TaTi5Fe2 in P-4m2 was studied in GGA-PBEsol (remark: doubtful: the cell and its end members may not have kept one structure), where its Ta<sub>3</sub>Fe–Ti<sub>3</sub>Fe mixing energy (Pm-3n endmembers as reference) equals -7.174 meV atom⁻¹.